{"compound": "WMo3S8 (tungsten molybdenum sulfide)", "space_group": "No. 25", "method": "DFT (LDA)", "remark": "doubtful", "electron effective mass m* [m_0]": 0.69}
{"compound": "AlB5P6", "space_group": "No. 189", "method": "DFT (LDA)", "electron effective mass m* [m_0]": 0.29}
{"compound": "Y3TaO7 (yttrium tantalum oxide)", "space_group": "No. 20", "system": "[010] axis strained uniaxially by +1%", "method": "DFT (PBEsol)", "electron effective mass m* [m_0]": 1.09}
{"compound": "AlB2N3", "space_group": "No. 44", "method": "mBJ", "electron effective mass m* [m_0]": 0.43}